Calculated properties

When orthorhombic BaZnS2 (Pnma, no. 62) is calculated with r2SCAN+rVV10, the root-mean-square displacement of barium atoms along a at 298 K is 0.139 Å, the u_rms(Ba) along b at 298 K is 0.086 Å, the rms vibrational amplitude of barium in the c direction at 298 K is 0.100 Å, the root-mean-square displacement of zinc atoms along a at 298 K is 0.110 Å, the u_rms(Zn) along b at 298 K is 0.100 Å and the rms vibrational amplitude of zinc in the c direction at 298 K is 0.099 Å.
When triclinic CuGaI3Br (P1, no. 1) (at 300 K) is calculated with r2SCAN+rVV10, the lattice contribution to the thermal conductivity is 0.83 W/(m K), the monoisotopic lattice thermal conductivity is 0.83 W/(m K), the κ_lat (grain size 100 nm) is 0.67 W/(m K), the thermal diffusivity α (lattice only) is 0.70 mm²/s, the CV is 1.19 MJ/(m³ K) and the heat-capacity-weighted anharmonic linewidth (% of frequency) is 3.3.
When orthorhombic Bi2CoO3(SO4) (Pbcm, no. 57) is calculated with r2SCAN+U+rVV10, the minimum sulfur–oxygen bond distance d_min is 1.48 Å, the minimum cobalt–oxygen bond distance d_min is 2.03 Å and the minimum bismuth–oxygen bond distance d_min is 2.22 Å.
When hexagonal strontium metaantimonate (P63/mcm, no. 193) is calculated with r²SCAN, the largest phonon frequency in the Brillouin zone is 695 cm^-1, the maximum ωLO(Γ) is 695 cm^-1, the average phonon frequency ⟨ω⟩ is 378 cm^-1, the Debye temperature from the mean lattice vibrational frequency is 725 K, the max. phononic bandgap width is 98 cm^-1 and the energy of zero-point lattice vibrations is 70.3 meV per atom.
When conduction electrons in orthorhombic ZrPdGe (Pnma, no. 62) is calculated with HSE06+SOC, the 300 K Seebeck coefficient when doped to 1e+18 carriers per cubic centimeter is -16 μV/K, the 300 K Seebeck coefficient when doped to 1e+19 carriers per cubic centimeter is -18 μV/K, the 300 K Seebeck coefficient when doped to 1e+20 carriers per cubic centimeter is -30 μV/K and the 300 K Seebeck coefficient when doped to 1e+21 carriers per cubic centimeter is -21 μV/K.
When conduction electrons in monoclinic Ag2ZnIn2S5 (Cm, no. 8) is calculated with HSE06+SOC, the 600 K Seebeck coefficient when doped to 1e+18 carriers per cubic centimeter is -362 μV/K, the 600 K Seebeck coefficient when doped to 1e+19 carriers per cubic centimeter is -178 μV/K and the 600 K Seebeck coefficient when doped to 1e+20 carriers per cubic centimeter is -57 μV/K.
We ran r²SCAN on monoclinic NaLaMgWO6 (C2/m, no. 12) (remark: has imaginary modes) and found that its electronic part of the relative permittivity (εel) is 4.10, its refractive index n is 2.02, its birefringence Δn is 0.096, its electronic zero-frequency reflectivity R(0) is 0.115, its electronic polarizability is 14.6 Å³ per formula unit and its frequency of the highest polar LO mode is 907 cm^-1.
We ran r²SCAN on tetragonal YScV2O8 (I-4m2, no. 119) and found that its Y RMS displacement per axis at 0 K is 0.035 Å, its Sc RMS displacement per axis at 0 K is 0.046 Å, its V RMS displacement per axis at 0 K is 0.037 Å and its O RMS displacement per axis at 0 K is 0.062 Å.
We ran r2SCAN+U and HSE06 on monoclinic calcium chromate(V) (C2, no. 5) and found that its electronic part of the relative permittivity (εel) is 3.82, its ε_ion is 18.5, its refractive index n is 1.96, its birefringence Δn is 0.026, its electronic zero-frequency reflectivity R(0) is 0.104 and its electronic polarizability is 18.8 Å³ per formula unit.
We ran r²SCAN on orthorhombic Ba2Nb2O7 (Cmc21, no. 36) (at 600 K) and found that its single-grain lattice thermal conductivity κl (a axis, 100 nm grain) is 2.5 W/(m K), its lattice thermal conductivity along the b axis within a single 100 nm grain is 0.86 W/(m K) and its grain-interior phonon thermal conductivity parallel to c at 100 nm grain size is 1.3 W/(m K).
When NaSr3Be3(BO3)3F4 (R3m) is calculated with r²SCAN, the electronic part of the relative permittivity (εel) is 2.49, the ε_ion is 5.73, the refractive index n is 1.58, the birefringence Δn is 0.055, the electronic zero-frequency reflectivity R(0) is 0.050 and the electronic polarizability is 21.1 Å³ per formula unit.
We ran HSE06+SOC on holes in AgSc(SO4)2 (C2/m) and found that its 300 K Seebeck coefficient when doped to 1e+18 carriers per cubic centimeter is 732 μV/K, its 300 K Seebeck coefficient when doped to 1e+19 carriers per cubic centimeter is 534 μV/K, its 300 K Seebeck coefficient when doped to 1e+20 carriers per cubic centimeter is 337 μV/K and its 300 K Seebeck coefficient when doped to 1e+21 carriers per cubic centimeter is 144 μV/K.